First-principles data

## Co₃Y₂ (space group No. 71)
r2SCAN meta-GGA results
electrons per atom (filled shells, Y 4d): 2.3
band centre from the Fermi level (filled shells, Y 4d): -2.10 eV
electrons per atom (filled shells, Co 3d): 7.8
band centre from the Fermi level (filled shells, Co 3d): -2.35 eV

## Tm8Rh5C12 (space group C2/m)
r2SCAN meta-GGA results
electrons per atom (filled shells, Tm 5d): 1.9
band centre from the Fermi level (filled shells, Tm 5d): -3.76 eV
electrons per atom (filled shells, Rh 4d): 8.2
band centre from the Fermi level (filled shells, Rh 4d): -2.76 eV
electrons per atom (filled shells, C 2p): 3.2
band centre from the Fermi level (filled shells, C 2p): -5.33 eV